Computed values

LAK on r²SCAN geometries predicts that an O atom (bonded to 2 In and 2 Zn; 2.98 Å from the defect) at an O vacancy (charge 0; the missing O was bonded to 1 In, 1 Ga and 1 Zn; nearest metals Ga at 1.7 Å, Zn at 1.7 Å, In at 2.2 Å, In at 3.0 Å and Zn at 3.3 Å) in amorphous indium gallium zinc oxide with an atomic ratio of In:Ga:Zn = 2:1:3 (remark: such values missed their lab check; a learned potential made the glass) has an oxygen-17 quadrupolar coupling C_Q of -2.90 MHz.